Simulation summary

r2SCAN+rVV10 predicts that BeIn<sub>2</sub>Po<sub>4</sub> (space group I-4) has a formation energy per atom of -0.23 eV atom⁻¹.
r2SCAN+rVV10 gives Sc(OH)Br<sub>2</sub>·5H<sub>2</sub>O (space group P-1) a formation energy per atom of -1.35 eV atom⁻¹.
r2SCAN+rVV10 predicts that Rb2PmUTe4 (space group P2/m) has a formation energy per atom of -1.46 eV atom⁻¹.
DFT (r2SCAN) gives ZrGaAl (space group P-6m2) a formation energy per atom of -0.54 eV atom⁻¹.
DFT (r2SCAN) predicts that La<sub>6</sub>ScMg (space group P4/mmm) has a formation energy per atom of 0.00 eV atom⁻¹.
DFT (r2SCAN) predicts that Cs<sub>2</sub>SrPuO<sub>6</sub> (space group Fm-3m) has a formation energy per atom of -2.31 eV atom⁻¹.
DFT (r2SCAN) gives SrPd2In2 (space group C2/m) a formation energy per atom of -0.65 eV atom⁻¹.
DFT (r2SCAN) predicts that SrLaPd2As2 (space group P-3m1) has a formation energy per atom of -1.26 eV atom⁻¹.
r2SCAN+rVV10 gives Ba<sub>2</sub>ScMg<sub>2</sub>Bi<sub>4</sub> (space group C2/m) a formation energy per atom of -0.85 eV atom⁻¹.
r2SCAN+U predicts that Li<sub>4</sub>NpO<sub>5</sub> (space group I4/m) has a formation energy per atom of -2.60 eV atom⁻¹.
DFT (r2SCAN) gives LaCu<sub>2</sub>Al<sub>5</sub> (space group Immm) a formation energy per atom of -0.42 eV atom⁻¹.
DFT (r2SCAN) predicts that SrPd<sub>3</sub>In<sub>3</sub> (space group P6<sub>3</sub>/m) has a formation energy per atom of -0.56 eV atom⁻¹.